DFT results

With PBEsol, we obtain for the Pt-Ag compound PtAg3 in Pm-3m, no. 221 a smallest principal value of the phonon-limited resistivity tensor at 300 K with spin-orbit coupling (SOC) of 3.25 μΩ cm, a ρ_max/ρ_min over crystal directions (SOC included) of 1.00, a Ziman electron-phonon resistivity at 77 K with SOC of 0.61 μΩ cm, a phonon-limited (1/ρ)(dρ/dT) at T = 300 K (with SOC) of 0.350 % per K, a Drude electron collision time at 300 K with spin-orbit effects included of 33.9 fs and a ħω_p (PBEsol+SOC) of 6.67 eV.
With PBEsol, we obtain for TlY5Te4 in I4/m a smallest principal value of the phonon-limited resistivity tensor at 300 K with spin-orbit coupling (SOC) of 37.26 μΩ cm, a ρ_max/ρ_min over crystal directions (SOC included) of 1.25, a Ziman electron-phonon resistivity at 77 K with SOC of 8.24 μΩ cm, a phonon-limited (1/ρ)(dρ/dT) at T = 300 K (with SOC) of 0.349 % per K, a Drude electron collision time at 300 K with spin-orbit effects included of 10.7 fs and a ħω_p (PBEsol+SOC) of 3.27 eV.
With PBEsol, we obtain for the Ag-Cd compound Ag3Cd in I4/mmm, no. 139 a smallest principal value of the phonon-limited resistivity tensor at 300 K with spin-orbit coupling (SOC) of 2.74 μΩ cm, a ρ_max/ρ_min over crystal directions (SOC included) of 1.01, a Ziman electron-phonon resistivity at 77 K with SOC of 0.56 μΩ cm, a phonon-limited (1/ρ)(dρ/dT) at T = 300 K (with SOC) of 0.345 % per K, a Drude electron collision time at 300 K with spin-orbit effects included of 21.1 fs and a ħω_p (PBEsol+SOC) of 9.17 eV.
With PBEsol, we obtain for KBi2 in Fd-3m a smallest principal value of the phonon-limited resistivity tensor at 300 K with spin-orbit coupling (SOC) of 42.17 μΩ cm, a ρ_max/ρ_min over crystal directions (SOC included) of 1.00, a Ziman electron-phonon resistivity at 77 K with SOC of 9.96 μΩ cm, a phonon-limited (1/ρ)(dρ/dT) at T = 300 K (with SOC) of 0.337 % per K, a Drude electron collision time at 300 K with spin-orbit effects included of 5.4 fs and a ħω_p (PBEsol+SOC) of 4.64 eV.
Calculations on the bismuth platinum selenide BiPtSe in P213, no. 198 with PBEsol yield a smallest principal value of the phonon-limited resistivity tensor at 300 K with spin-orbit coupling (SOC) of 50.84 μΩ cm, a ρ_max/ρ_min over crystal directions (SOC included) of 1.00, a Ziman electron-phonon resistivity at 77 K with SOC of 10.26 μΩ cm, a phonon-limited (1/ρ)(dρ/dT) at T = 300 K (with SOC) of 0.347 % per K, a Drude electron collision time at 300 K with spin-orbit effects included of 8.6 fs and a ħω_p (PBEsol+SOC) of 3.34 eV.
With PBEsol, we obtain for the Ta-Mo compound Ta4Mo3 in C2/m, no. 12 a smallest principal value of the phonon-limited resistivity tensor at 300 K with spin-orbit coupling (SOC) of 6.45 μΩ cm, a ρ_max/ρ_min over crystal directions (SOC included) of 2.29, a Ziman electron-phonon resistivity at 77 K with SOC of 1.22 μΩ cm, a phonon-limited (1/ρ)(dρ/dT) at T = 300 K (with SOC) of 0.367 % per K, a Drude electron collision time at 300 K with spin-orbit effects included of 14.4 fs and a ħω_p (PBEsol+SOC) of 6.29 eV.
Calculations on the Nb-Mo compound NbMo3 in Fm-3m, no. 225 with PBEsol yield a smallest principal value of the phonon-limited resistivity tensor at 300 K with spin-orbit coupling (SOC) of 5.76 μΩ cm, a ρ_max/ρ_min over crystal directions (SOC included) of 1.00, a Ziman electron-phonon resistivity at 77 K with SOC of 0.59 μΩ cm, a phonon-limited (1/ρ)(dρ/dT) at T = 300 K (with SOC) of 0.385 % per K, a Drude electron collision time at 300 K with spin-orbit effects included of 14.5 fs and a ħω_p (PBEsol+SOC) of 7.66 eV.
With PBEsol, we obtain for the Sr-Cd-Tl compound Sr4Cd3Tl in I4/mmm, no. 139 a smallest principal value of the phonon-limited resistivity tensor at 300 K with spin-orbit coupling (SOC) of 37.18 μΩ cm, a ρ_max/ρ_min over crystal directions (SOC included) of 1.04, a Ziman electron-phonon resistivity at 77 K with SOC of 8.57 μΩ cm, a phonon-limited (1/ρ)(dρ/dT) at T = 300 K (with SOC) of 0.339 % per K, a Drude electron collision time at 300 K with spin-orbit effects included of 10.7 fs and a ħω_p (PBEsol+SOC) of 3.49 eV.
With PBEsol, we obtain for TaMoSe2S2 in P-6m2 a smallest principal value of the phonon-limited resistivity tensor at 300 K with spin-orbit coupling (SOC) of 126.01 μΩ cm, a ρ_max/ρ_min over crystal directions (SOC included) of 3.24, a Ziman electron-phonon resistivity at 77 K with SOC of 28.68 μΩ cm, a phonon-limited (1/ρ)(dρ/dT) at T = 300 K (with SOC) of 0.363 % per K, a Drude electron collision time at 300 K with spin-orbit effects included of 6.0 fs and a ħω_p (PBEsol+SOC) of 2.23 eV.